Simulation summary

La2NiS4 in I4/mmm, uniaxial [001] strain of -2% by GGA-PBE → density of states within about 0.2 eV of the Fermi level 0.703 states/eV per atom, spin polarisation near the Fermi level -52.84 %, largest spin moment on one atom 0.719 μB, energy relative to the unstrained cell 2.400 meV/atom, uniaxial stress, positive in tension -1.760 GPa
RuFeCS, sheet by GGA-PBE → density of states within about 0.2 eV of the Fermi level 0.908 states/eV per atom, spin polarisation near the Fermi level -12.94 %, largest spin moment on one atom 0.655 μB
Li2AuGe in F-43m, 4.5 GPa by GGA-PBE → density of states within about 0.2 eV of the Fermi level 0.251 states/eV per atom, mean Fermi velocity 9.974 10⁵ m/s, Drude plasma energy (mean over directions) 6.852 eV, resistivity times mean free path, ρλ (mean over directions) 10.81 10⁻¹⁶ Ω m²
InGaNSb in P3m1, on the lattice of InAlNSb by r²SCAN → density of states within about 0.2 eV of the Fermi level 0.172 states/eV per atom
beta-nickel monoaluminide, uniaxial [001] strain of -0.8% by GGA-PBE → density of states within about 0.2 eV of the Fermi level 0.420 states/eV per atom, mean Fermi velocity 7.333 10⁵ m/s, energy relative to the unstrained cell 0.174 meV/atom, uniaxial stress, positive in tension -0.661 GPa
MoW in Cmmm, on the lattice of TiW by GGA-PBE → density of states within about 0.2 eV of the Fermi level 0.539 states/eV per atom, mean Fermi velocity 7.400 10⁵ m/s
SbGaAlP3 in P3m1 by GGA-PBE → density of states within about 0.2 eV of the Fermi level 0.288 states/eV per atom
iron palladium in R-3m by r²SCAN → density of states within about 0.2 eV of the Fermi level 0.875 states/eV per atom, mean Fermi velocity 3.877 10⁵ m/s, spin polarisation near the Fermi level -69.15 %, largest spin moment on one atom 3.179 μB; vs experimental value: FePd (CuAu (L1_0) type, ordered, P4/mmm): ordered moment 2.9 μB (for Fe, extrapolated to 0 K, neutron diffraction and magnetization)
Hf2ZrCN in R3m, (0001)-plane biaxial strain: -1.5%, cell clamped out of plane by r²SCAN → density of states within about 0.2 eV of the Fermi level 0.671 states/eV per atom, energy relative to the unstrained cell 9.785 meV/atom, mean in-plane stress, positive in tension -7.108 GPa
SnPtTe4 in P2/m by LDA (VWN) → density of states within about 0.2 eV of the Fermi level 0.381 states/eV per atom
diplatinum silicide in P6_3/mmc, lattice parameters set to Ni2Si values by GGA-PBEsol → density of states within about 0.2 eV of the Fermi level 0.346 states/eV per atom
yttrium(III) phosphide in Fm-3m by PW91 → density of states within about 0.2 eV of the Fermi level 0.104 states/eV per atom
MgAg5Cd4 in P4/mmm, -3% biaxial strain in the (110) plane by GGA-PBE → density of states within about 0.2 eV of the Fermi level 0.242 states/eV per atom
CsCl-type RuSi in Pm-3m, -2% biaxial strain in the (001) plane by optB88-vdW (remark: doubtful) → density of states within about 0.2 eV of the Fermi level 0.134 states/eV per atom
VWN2 in P-6m2 by GGA-PBEsol → density of states within about 0.2 eV of the Fermi level 0.474 states/eV per atom, mean Fermi velocity 4.459 10⁵ m/s
RuNbCN in P-6m2 by DFT-LDA → density of states within about 0.2 eV of the Fermi level 0.739 states/eV per atom, mean Fermi velocity 3.872 10⁵ m/s